DFT results

We ran PBE on Ge5PbSi4 (space group I-4m2, No. 119) and found that its average volume per atom is 23.9 Å³/atom.